Simulation summary

C6H13Cl2NO (space group P-1, triclinic) by r²SCAN+rVV10 -> average Bader volume of C 7.9 Å³, average Bader volume of H 5.6 Å³, average Bader volume of O 14.1 Å³, average Bader volume of N 8.5 Å³, average Bader volume of Cl 33.0 Å³
Li5Zn2Al2 (space group P-3m1) by DFT-r2SCAN -> average Bader volume of Li 3.7 Å³, average Bader volume of Zn 33.7 Å³, average Bader volume of Al 25.0 Å³
NbCaGe3 (space group P63/mmc, hexagonal) by DFT-r2SCAN -> average Bader volume of Ca 14.1 Å³, average Bader volume of Nb 16.1 Å³, average Bader volume of Ge 24.0 Å³
VNb2B6 (space group P6/mmm, hexagonal) by DFT-r2SCAN -> average Bader volume of Nb 11.2 Å³, average Bader volume of V 8.7 Å³, average Bader volume of B 8.1 Å³
CsRaTaS4 (space group P21/m) by r²SCAN+rVV10 -> average Bader volume of Cs 39.2 Å³, average Bader volume of Ra 30.9 Å³, average Bader volume of Ta 14.4 Å³, average Bader volume of S 36.0 Å³
Ta6Nb3Zn (space group P21/m) by DFT-r2SCAN -> average Bader volume of Ta 18.3 Å³, average Bader volume of Nb 16.8 Å³, average Bader volume of Zn 16.1 Å³
ThLiRbO3 (space group Cmcm, orthorhombic) by DFT-r2SCAN -> average Bader volume of Rb 26.8 Å³, average Bader volume of Li 3.0 Å³, average Bader volume of Th 19.1 Å³, average Bader volume of O 18.5 Å³
LaKTeS (space group R3m, rhombohedral) by r²SCAN+rVV10 -> average Bader volume of K 22.1 Å³, average Bader volume of La 22.8 Å³, average Bader volume of Te 49.9 Å³, average Bader volume of S 38.0 Å³
Y3GeTe2 (space group C2/m, monoclinic) by r²SCAN+rVV10 -> average Bader volume of Y 16.8 Å³, average Bader volume of Ge 36.1 Å³, average Bader volume of Te 40.5 Å³
Ag2CrO5 (space group C2/c) by DFT-r2SCAN -> average Bader volume of Ag 16.6 Å³, average Bader volume of Cr 7.2 Å³, average Bader volume of O 14.4 Å³
Ni3Co3S8 (space group R-3m) by DFT-r2SCAN -> average Bader volume of Ni 11.3 Å³, average Bader volume of Co 8.9 Å³, average Bader volume of S 17.7 Å³
AgBeCl3 (space group P21/c) by r²SCAN+rVV10 -> average Bader volume of Ag 21.4 Å³, average Bader volume of Be 1.8 Å³, average Bader volume of Cl 29.2 Å³